Mg₁₅In (space group P6̄m2) was studied in DFT-r2SCAN, where its L* value equals 96, its color coordinate a* equals 0.00, its b* value equals 0.00 and its chroma C* equals 0.00.

BaCdPH (space group R3̄m) was studied in r2SCAN shifted to the HSE06 gap, where its ordinary refractive index at 589 nm equals 3.46 and its n (E ∥ c, λ = 589 nm) equals 2.95.

Within DFT-r2SCAN, SrAg₂InAl (space group Imm2) is found to have a maximum ρλ over the transport axes of 17.8 ×10⁻¹⁶ Ω m².

Tl₂MgHgI₆ (space group R3) was studied in r2SCAN+rVV10, where its atomic volume equals 39.2 A^3/atom.

Within DFT-r2SCAN, V2Co2Au (space group P4/mbm) is found to have a DOS at the Fermi level (SOC included) of 0.81 per eV per atom.

Rb₂MnSe₂ (space group Ibam) was studied in r2SCAN+rVV10, where its stiffness matrix element C11 equals 35.1 GPa, its stiffness matrix element C12 equals 18.9 GPa, its stiffness matrix element C13 equals 16.2 GPa, its stiffness matrix element C22 equals 44.3 GPa, its stiffness matrix element C23 equals 8.8 GPa and its stiffness matrix element C33 equals 52.1 GPa.

CaLa₂NbO₆ (space group R3̄) was studied in DFT-r2SCAN, where its incompressibility equals 117 GPa.

Bi₂O₃ (space group Fdd2) was studied in DFT-r2SCAN, where its mean Bader charge on bismuth atoms equals 1.87 e and its mean Bader charge on oxygen atoms equals -1.25 e.

Within DFT-r2SCAN, MgZrAu₂ (space group Fm3̄m) is found to have an incompressibility of 127 GPa.

Sc₃TaRh₄ (space group P4/mmm) was studied in DFT-r2SCAN, where its atomic volume equals 16.4 A^3/atom.

Within r2SCAN+U, SrCu₂F₆ (space group C2/m) is found to have a calculated lowest direct bandgap of 3.04 eV.

Within r2SCAN+rVV10, AcI₃ (space group P6₃/m) is found to have an ab-plane hole mass of 2.4 mₑ and a c-axis hole effective mass of 1.1 mₑ.